Simulation summary

- V2ZrCaO8 [I-4m2], element: O: an NMR calculation (GIPAW in r2SCAN-L) largest ¹⁷O shielding span Ω 590 ppm